With PBEsol, we obtain for Er-doped monoclinic HfO2 (P21/c) with Er on 6.25% of cation sites and charge-compensating vacancies on 1.56% of O sites (clamped to the polar phase's (001) plane at +2% biaxial strain, in its own lowest orientation, one quasi-random Hf30Er2O63 cell) (remark: not checked against measurements) a film energy relative to the polar orthorhombic phase (Pca2_1) film of -83.2 meV per formula unit.

With r²SCAN+rVV10, we obtain for HfO2 (polar orthorhombic Pca2₁) doped with Sc on 6.25% of the cation sublattice and charge-balanced by vacancies on 1.56% of O sites (clamped to the polar phase's (111) plane at -1% biaxial strain, in its own lowest orientation, one quasi-random Hf30Sc2O63 cell) (remark: not checked against measurements) a film energy relative to the polar orthorhombic phase (Pca2_1) film of -0.6 meV per formula unit.

With r²SCAN+rVV10, we obtain for Gd-doped monoclinic HfO2 (P21/c) with Gd on 6.25% of cation sites and charge-compensating vacancies on 1.56% of O sites (clamped to the polar phase's (001) plane at +1% biaxial strain, in its own lowest orientation, one quasi-random Hf30Gd2O63 cell) (remark: not checked against measurements) a film energy relative to the polar orthorhombic phase (Pca2_1) film of -25.8 meV per formula unit.

Calculations on ZrO2 in the tetragonal P42/nmc structure with Gd replacing 12.5% of the cations, charge-balanced by vacancies on 3.12% of the O sites (clamped to the polar phase's (001) plane at +2% biaxial strain, in its own lowest orientation, one quasi-random Zr28Gd4O62 cell) with r²SCAN (remark: the same calculation in r2SCAN+rVV10 missed its lab check; a more distorted form of the stress-free polar phase is lower; the tetragonal cell is distorted, and is tetragonal only on average) yield a film energy relative to the polar orthorhombic phase (Pca2_1) film of -30.1 meV per formula unit.

Calculations on tetragonal (P42/nmc) ZrO2 (clamped to the polar phase's (101) plane at -3% biaxial strain, in its own lowest orientation) with PBEsol (remark: the same calculation in r2SCAN+rVV10 missed its lab check) yield a film energy relative to the polar orthorhombic phase (Pca2_1) film of 17.3 meV per formula unit.

With HSE06 on r²SCAN+rVV10 geometries, we obtain for monoclinic (P21/c) Hf0.5Zr0.5O2 with Er on 6.25% of the cation sites and compensating vacancies on 1.56% of the O sites (clamped to the polar phase's (001) plane at -2% biaxial strain, in its own lowest orientation, one quasi-random Hf15Zr15Er2O63 cell) (remark: not checked against measurements) a film energy relative to the polar orthorhombic phase (Pca2_1) film of -38.0 meV per formula unit.

With PBEsol, we obtain for ZrO2 (polar orthorhombic Pca2₁) doped with Zn on 3.12% of the cation sublattice and charge-balanced by vacancies on 1.56% of O sites (clamped to the polar phase's (111) plane at +2% biaxial strain, in its own lowest orientation, one quasi-random Zr31ZnO63 cell) (remark: not checked against measurements) a film energy relative to the polar orthorhombic phase (Pca2_1) film of 0.0 meV per formula unit.

Calculations on ZrO2 (polar orthorhombic Pca2₁) doped with La on 6.25% of the cation sublattice and charge-balanced by vacancies on 1.56% of O sites (clamped to the polar phase's (001) plane at +1% biaxial strain, in its own lowest orientation, one quasi-random Zr30La2O63 cell) with PBEsol (remark: not checked against measurements) yield a film energy relative to the polar orthorhombic phase (Pca2_1) film of -4.9 meV per formula unit.

With PBEsol, we obtain for HfO2 in the tetragonal P42/nmc structure with Ba replacing 6.25% of the cations, charge-balanced by vacancies on 3.12% of the O sites (clamped to the polar phase's (001) plane at +2% biaxial strain, in its own lowest orientation, one quasi-random Hf30Ba2O62 cell) (remark: the same calculation in r2SCAN+rVV10 missed its lab check; the tetragonal cell is distorted, and is tetragonal only on average) a film energy relative to the polar orthorhombic phase (Pca2_1) film of 3.7 meV per formula unit.

Calculations on HfO2 + 6.25 at.% La + 6.25 at.% Ta (cation basis), orthorhombic Pbca, antipolar (clamped to the polar phase's (001) plane at -2% biaxial strain, in its own lowest orientation, one quasi-random Hf28La2Ta2O64 cell) with HSE06 on r²SCAN+rVV10 geometries (remark: not checked against measurements) yield a film energy relative to the polar orthorhombic phase (Pca2_1) film of -50.7 meV per formula unit.

With LDA, we obtain for La-doped monoclinic HfO2 (P21/c) with La on 6.25% of cation sites and charge-compensating vacancies on 1.56% of O sites (clamped to the polar phase's (001) plane at +1% biaxial strain, in its own lowest orientation, one quasi-random Hf30La2O63 cell) (remark: not checked against measurements) a film energy relative to the polar orthorhombic phase (Pca2_1) film of -22.6 meV per formula unit.

Calculations on Sn:ZrO2 in the antipolar Pbca phase, 6.25 cation% Sn (clamped to the polar phase's (111) plane at -2% biaxial strain, in its own lowest orientation, one quasi-random Zr30Sn2O64 cell) with PBEsol (remark: not checked against measurements) yield a film energy relative to the polar orthorhombic phase (Pca2_1) film of -19.1 meV per formula unit.

With r²SCAN+rVV10, we obtain for Y-doped monoclinic Hf0.5Zr0.5O2 (P21/c) with Y on 12.5% of cation sites and charge-compensating vacancies on 3.12% of O sites (clamped to the polar phase's (001) plane at 0% biaxial strain, in its own lowest orientation, one quasi-random Hf14Zr14Y4O62 cell) (remark: not checked against measurements) a film energy relative to the polar orthorhombic phase (Pca2_1) film of -7.7 meV per formula unit.

With LDA, we obtain for HfO2 in the tetragonal P42/nmc structure with Gd replacing 12.5% of the cations, charge-balanced by vacancies on 3.12% of the O sites (clamped to the polar phase's (111) plane at 0% biaxial strain, in its own lowest orientation, one quasi-random Hf28Gd4O62 cell) (remark: the same calculation in r2SCAN+rVV10 missed its lab check; the tetragonal cell is distorted, and is tetragonal only on average) a film energy relative to the polar orthorhombic phase (Pca2_1) film of -21.8 meV per formula unit.

With PBEsol, we obtain for tetragonal (P42/nmc) ZrO2 with La on 12.5% of the cation sites and compensating vacancies on 3.12% of the O sites (clamped to the polar phase's (001) plane at 0% biaxial strain, in its own lowest orientation, one quasi-random Zr28La4O62 cell) (remark: the same calculation in r2SCAN+rVV10 missed its lab check; the polar phase is strongly distorted) a film energy relative to the polar orthorhombic phase (Pca2_1) film of -26.6 meV per formula unit.

Calculations on P21/c Hf0.5Zr0.5O2 (clamped to the polar phase's (011) plane at -3% biaxial strain, in its own lowest orientation, one quasi-random Hf16Zr16O64 cell) with PBEsol (remark: not checked against measurements) yield a film energy relative to the polar orthorhombic phase (Pca2_1) film of -98.6 meV per formula unit.